Computed values

Q: What does r²SCAN+rVV10 give for a (1 0 0)-oriented Bi3Se2S2 surface (space group C2/m, no. 12)?
A: The surface energy is 0.3 J m-2.